crystal; system; functional; remark; result
isolated neutral Cu–Nb diatomic system; lowest-lying state found, measured from the free-atom dissociation limit; scalar-relativistic MP2; not checked against measurements; "interaction energy ΔE_int at 0.7 Å 555.4 eV; interaction energy ΔE_int at 0.8 Å 316.0 eV; interaction energy ΔE_int at 0.9 Å 188.3 eV; interaction energy ΔE_int at 1.5 Å 9.916 eV; interaction energy ΔE_int at 1.6 Å 5.868 eV; interaction energy ΔE_int at 1.8 Å 1.705 eV"
isolated neutral Be–Cr diatomic system; lowest-lying state found, measured from the free-atom dissociation limit; scalar-relativistic CCSD(T); not checked against measurements; interaction energy ΔE_int at 2.2 Å -0.419 eV
isolated neutral H–Ne diatomic system; lowest-lying state found, measured from the free-atom dissociation limit; scalar-relativistic r2SCAN; not checked against measurements; "interaction energy ΔE_int at 2 Å 0.118 eV; interaction energy ΔE_int at 2.2 Å 0.051 eV; interaction energy ΔE_int at 2.4 Å 0.018 eV"
isolated neutral Na–Ru diatomic system; lowest-lying state found, measured from the free-atom dissociation limit; scalar-relativistic r2SCAN; not checked against measurements; "interaction energy ΔE_int at 0.5 Å 955.1 eV; interaction energy ΔE_int at 0.6 Å 526.1 eV; interaction energy ΔE_int at 0.7 Å 312.1 eV; interaction energy ΔE_int at 0.8 Å 195.7 eV; interaction energy ΔE_int at 0.9 Å 126.9 eV; interaction energy ΔE_int at 1 Å 82.64 eV"
isolated neutral N–Br diatomic system; lowest-lying state found, measured from the free-atom dissociation limit; scalar-relativistic LDA; not checked against measurements; "interaction energy ΔE_int at 0.4 Å 985.4 eV; interaction energy ΔE_int at 0.45 Å 708.3 eV; interaction energy ΔE_int at 0.5 Å 521.1 eV; interaction energy ΔE_int at 0.6 Å 301.4 eV; interaction energy ΔE_int at 0.7 Å 183.3 eV; interaction energy ΔE_int at 0.8 Å 110.5 eV"
isolated neutral Be–Ca diatomic system; lowest-lying state found, measured from the free-atom dissociation limit; scalar-relativistic MP2; "not checked against measurements; less sure, as one determinant describes the pair poorly"; "interaction energy ΔE_int at 2.6 Å 0.716 eV; interaction energy ΔE_int at 2.8 Å 0.457 eV"
Cs–Cs pair (neutral atoms, isolated); lowest-lying state found, measured from the free-atom dissociation limit; scalar-relativistic MP2; not checked against measurements; "interaction energy ΔE_int at 1.5 Å 74.95 eV; interaction energy ΔE_int at 1.6 Å 56.30 eV; interaction energy ΔE_int at 1.8 Å 30.56 eV; interaction energy ΔE_int at 2 Å 16.86 eV; interaction energy ΔE_int at 2.2 Å 9.382 eV; interaction energy ΔE_int at 2.4 Å 5.238 eV"
an isolated pair of neutral Ti and Kr atoms; lowest electronic state found, relative to the separate atoms; scalar-relativistic MP2; not checked against measurements; "interaction energy ΔE_int at 1.5 Å 19.31 eV; interaction energy ΔE_int at 1.6 Å 13.64 eV; interaction energy ΔE_int at 1.8 Å 6.694 eV; interaction energy ΔE_int at 2 Å 3.313 eV; interaction energy ΔE_int at 2.2 Å 1.734 eV; interaction energy ΔE_int at 2.4 Å 0.995 eV"
isolated neutral Si–Ge diatomic system; lowest-lying state found, measured from the free-atom dissociation limit; scalar-relativistic CCSD(T); not checked against measurements; "interaction energy ΔE_int at 0.5 Å 889.4 eV; interaction energy ΔE_int at 0.6 Å 510.8 eV; interaction energy ΔE_int at 0.7 Å 289.8 eV; interaction energy ΔE_int at 0.8 Å 170.2 eV; interaction energy ΔE_int at 0.9 Å 104.8 eV; interaction energy ΔE_int at 1 Å 67.11 eV"
isolated neutral Mg–Ag diatomic system; lowest-lying state found, measured from the free-atom dissociation limit; scalar-relativistic LDA; not checked against measurements; "interaction energy ΔE_int at 1.8 Å 1.776 eV; interaction energy ΔE_int at 2 Å -0.127 eV; interaction energy ΔE_int at 2.2 Å -0.948 eV; interaction energy ΔE_int at 2.4 Å -1.228 eV"
isolated neutral Zr–Cd diatomic system; lowest-lying state found, measured from the free-atom dissociation limit; scalar-relativistic r2SCAN; "not checked against measurements; r2SCAN's free Zr atom has a configuration that isn't the lowest in CCSD(T)"; "interaction energy ΔE_int at 1.1 Å 138.8 eV; interaction energy ΔE_int at 1.2 Å 91.84 eV; interaction energy ΔE_int at 1.3 Å 61.74 eV; interaction energy ΔE_int at 1.4 Å 42.01 eV; interaction energy ΔE_int at 1.5 Å 28.89 eV; interaction energy ΔE_int at 1.6 Å 19.83 eV"
an isolated pair of neutral C and Cu atoms; lowest electronic state found, relative to the separate atoms; scalar-relativistic MP2; not checked against measurements; "interaction energy ΔE_int at 0.125 Å 8463.8 eV; interaction energy ΔE_int at 0.15 Å 6130.0 eV; interaction energy ΔE_int at 0.2 Å 3476.3 eV; interaction energy ΔE_int at 0.25 Å 2138.9 eV; interaction energy ΔE_int at 0.3 Å 1410.8 eV; interaction energy ΔE_int at 0.35 Å 982.5 eV"
isolated neutral P–Mo diatomic system; lowest-lying state found, measured from the free-atom dissociation limit; scalar-relativistic Hartree-Fock; not checked against measurements; "interaction energy ΔE_int at 1.8 Å 3.065 eV; interaction energy ΔE_int at 2 Å 0.794 eV"
isolated neutral Al–Pd diatomic system; lowest-lying state found, measured from the free-atom dissociation limit; scalar-relativistic Hartree-Fock; not checked against measurements; "interaction energy ΔE_int at 1.1 Å 61.42 eV; interaction energy ΔE_int at 1.2 Å 37.78 eV; interaction energy ΔE_int at 1.3 Å 23.16 eV; interaction energy ΔE_int at 1.4 Å 14.04 eV; interaction energy ΔE_int at 1.5 Å 8.286 eV; interaction energy ΔE_int at 1.6 Å 4.633 eV"
isolated neutral He–In diatomic system; lowest-lying state found, measured from the free-atom dissociation limit; scalar-relativistic LDA; not checked against measurements; "interaction energy ΔE_int at 2.2 Å 0.158 eV; interaction energy ΔE_int at 2.4 Å 0.042 eV; interaction energy ΔE_int at 2.6 Å -0.009 eV; interaction energy ΔE_int at 2.8 Å -0.027 eV"
isolated neutral Al–Y diatomic system; lowest-lying state found, measured from the free-atom dissociation limit; scalar-relativistic CCSD(T); not checked against measurements; "interaction energy ΔE_int at 0.25 Å 5900.0 eV; interaction energy ΔE_int at 0.3 Å 3842.0 eV; interaction energy ΔE_int at 0.35 Å 2633.2 eV; interaction energy ΔE_int at 0.4 Å 1889.1 eV; interaction energy ΔE_int at 0.45 Å 1399.7 eV; interaction energy ΔE_int at 0.5 Å 1044.6 eV"
an isolated pair of neutral Ne and K atoms; lowest electronic state found, relative to the separate atoms; scalar-relativistic CCSD(T); not checked against measurements; "interaction energy ΔE_int at 0.125 Å 9675.6 eV; interaction energy ΔE_int at 0.15 Å 7109.7 eV; interaction energy ΔE_int at 0.2 Å 4150.1 eV; interaction energy ΔE_int at 0.25 Å 2604.2 eV; interaction energy ΔE_int at 0.3 Å 1741.5 eV; interaction energy ΔE_int at 0.35 Å 1232.8 eV"
an isolated pair of neutral Se and Pb atoms; lowest electronic state found, relative to the separate atoms; scalar-relativistic LDA; not checked against measurements; "interaction energy ΔE_int at 0.35 Å 9542.5 eV; interaction energy ΔE_int at 0.4 Å 6593.1 eV; interaction energy ΔE_int at 0.45 Å 4653.2 eV; interaction energy ΔE_int at 0.5 Å 3314.0 eV; interaction energy ΔE_int at 0.6 Å 1776.7 eV; interaction energy ΔE_int at 0.7 Å 1030.0 eV"
isolated neutral Be–Al diatomic system; lowest-lying state found, measured from the free-atom dissociation limit; scalar-relativistic PBE0; not checked against measurements; "interaction energy ΔE_int at 1.2 Å 11.88 eV; interaction energy ΔE_int at 1.3 Å 8.441 eV; interaction energy ΔE_int at 1.4 Å 5.794 eV; interaction energy ΔE_int at 1.5 Å 3.809 eV; interaction energy ΔE_int at 1.6 Å 2.370 eV; interaction energy ΔE_int at 1.8 Å 0.714 eV"
isolated neutral Rb–Pd diatomic system; lowest-lying state found, measured from the free-atom dissociation limit; scalar-relativistic LDA; not checked against measurements; "interaction energy ΔE_int at 1.3 Å 45.44 eV; interaction energy ΔE_int at 1.4 Å 28.12 eV; interaction energy ΔE_int at 1.5 Å 16.95 eV; interaction energy ΔE_int at 1.6 Å 9.758 eV; interaction energy ΔE_int at 1.8 Å 2.268 eV; interaction energy ΔE_int at 2 Å -0.604 eV"
isolated neutral Sn–Pt diatomic system; lowest-lying state found, measured from the free-atom dissociation limit; scalar-relativistic CCSD(T); not checked against measurements; "interaction energy ΔE_int at 0.9 Å 496.4 eV; interaction energy ΔE_int at 1 Å 315.0 eV"
isolated neutral Be–Hf diatomic system; lowest-lying state found, measured from the free-atom dissociation limit; scalar-relativistic CCSD(T); not checked against measurements; "interaction energy ΔE_int at 0.15 Å 8585.3 eV; interaction energy ΔE_int at 0.2 Å 4735.5 eV; interaction energy ΔE_int at 0.25 Å 2863.6 eV; interaction energy ΔE_int at 0.3 Å 1861.6 eV; interaction energy ΔE_int at 0.35 Å 1267.4 eV; interaction energy ΔE_int at 0.4 Å 886.0 eV"
isolated neutral Br–Lu diatomic system; lowest-lying state found, measured from the free-atom dissociation limit; scalar-relativistic r2SCAN; not checked against measurements; "interaction energy ΔE_int at 1.4 Å 36.17 eV; interaction energy ΔE_int at 1.5 Å 22.82 eV; interaction energy ΔE_int at 1.6 Å 13.70 eV; interaction energy ΔE_int at 1.8 Å 3.051 eV; interaction energy ΔE_int at 2 Å -1.969 eV; interaction energy ΔE_int at 2.2 Å -4.154 eV"
Y–Y pair (neutral atoms, isolated); lowest-lying state found, measured from the free-atom dissociation limit; scalar-relativistic r2SCAN; not checked against measurements; "interaction energy ΔE_int at 1.3 Å 59.97 eV; interaction energy ΔE_int at 1.4 Å 39.90 eV; interaction energy ΔE_int at 1.5 Å 26.45 eV; interaction energy ΔE_int at 1.6 Å 17.35 eV; interaction energy ΔE_int at 1.8 Å 7.073 eV; interaction energy ΔE_int at 2 Å 2.248 eV"
isolated neutral Ar–Xe diatomic system; lowest-lying state found, measured from the free-atom dissociation limit; scalar-relativistic Hartree-Fock; the same calculation in r2SCAN missed its lab check on noble gases' repulsion below 80 eV; "interaction energy ΔE_int at 0.25 Å 10032.9 eV; interaction energy ΔE_int at 0.3 Å 6611.1 eV; interaction energy ΔE_int at 0.35 Å 4464.1 eV; interaction energy ΔE_int at 0.4 Å 3144.3 eV; interaction energy ΔE_int at 0.45 Å 2298.5 eV; interaction energy ΔE_int at 0.5 Å 1732.7 eV"
an isolated pair of neutral Sc and Cr atoms; lowest electronic state found, relative to the separate atoms; scalar-relativistic ωB97M-V; not checked against measurements; "interaction energy ΔE_int at 0.2 Å 9547.0 eV; interaction energy ΔE_int at 0.25 Å 5956.2 eV; interaction energy ΔE_int at 0.3 Å 3861.7 eV; interaction energy ΔE_int at 0.35 Å 2585.5 eV; interaction energy ΔE_int at 0.4 Å 1797.9 eV; interaction energy ΔE_int at 0.45 Å 1298.5 eV"
isolated neutral B–Cl diatomic system; lowest-lying state found, measured from the free-atom dissociation limit; scalar-relativistic CCSD(T); not checked against measurements; "interaction energy ΔE_int at 0.07 Å 10971.6 eV; interaction energy ΔE_int at 0.1 Å 6510.5 eV; interaction energy ΔE_int at 0.125 Å 4585.9 eV; interaction energy ΔE_int at 0.15 Å 3403.4 eV; interaction energy ΔE_int at 0.2 Å 2077.7 eV; interaction energy ΔE_int at 0.25 Å 1363.0 eV"
isolated neutral Kr–Cs diatomic system; lowest-lying state found, measured from the free-atom dissociation limit; scalar-relativistic r2SCAN; not checked against measurements; "interaction energy ΔE_int at 3.5 Å 0.088 eV; interaction energy ΔE_int at 3.75 Å 0.041 eV"
an isolated pair of neutral Co and Cd atoms; lowest electronic state found, relative to the separate atoms; scalar-relativistic CCSD(T); "not checked against measurements; less sure, as one determinant describes the pair poorly"; "interaction energy ΔE_int at 1.3 Å 41.21 eV; interaction energy ΔE_int at 1.4 Å 27.44 eV"
an isolated pair of neutral V and Sb atoms; lowest electronic state found, relative to the separate atoms; scalar-relativistic r2SCAN; not checked against measurements; "interaction energy ΔE_int at 0.6 Å 1061.2 eV; interaction energy ΔE_int at 0.7 Å 613.1 eV; interaction energy ΔE_int at 0.8 Å 379.8 eV; interaction energy ΔE_int at 0.9 Å 248.4 eV"
isolated neutral Ge–W diatomic system; lowest-lying state found, measured from the free-atom dissociation limit; scalar-relativistic CCSD(T); "not checked against measurements; lacks spin-orbit coupling, which matters here; less sure, as one determinant describes the pair poorly"; interaction energy ΔE_int at 1.3 Å 45.52 eV
isolated neutral Ga–Ta diatomic system; lowest-lying state found, measured from the free-atom dissociation limit; scalar-relativistic MP2; "not checked against measurements; lacks spin-orbit coupling, which matters here; less sure, as one determinant describes the pair poorly"; interaction energy ΔE_int at 1.8 Å 3.963 eV